monoclinic CaCuGe₃ (P2/m); r²SCAN, with independent particles; film's extinction coefficient k at 193 nm: 2.14; film's refractive index n at 193 nm: 1.23; thickness for an optical density of 3 at 193 nm: 52 nm
rhombohedral HfGeI₆ (R3); r²SCAN with the gap of HSE06, with independent particles; film's extinction coefficient k at 193 nm: 1.41; film's refractive index n at 193 nm: 1.76
ZnSbAsO4 (Pbam); r²SCAN+rVV10 with the gap of HSE06, with independent particles; film's extinction coefficient k at 193 nm: 0.97; film's refractive index n at 193 nm: 2.16
HfSnO3 (R-3); r²SCAN with the gap of HSE06, with independent particles; film's extinction coefficient k at 193 nm: 0.92; film's refractive index n at 193 nm: 2.20